Calculated properties

crystal & system & method & a$_{iso}$(¹⁴N) [MHz] & b(¹⁴N) in A∥ = a + 2b [MHz] & ¹⁴N nuclear quadrupole coupling constant [MHz] & spin density integrated over the atom's Voronoi cell [electrons] \\
\hline
β-silicon nitride & nitrogen-on-silicon antisite, charge 0, spin 1/2, about C1 symmetry, nucleus: N with 1 N at 1.41 Å and 2 Si at 1.79 to 1.82 Å, 1.41 Å from the atom with the most spin & DD-PBE0 on HSE06 geometries & 5.10 & 7.94 & 5.64 & 0.135 \\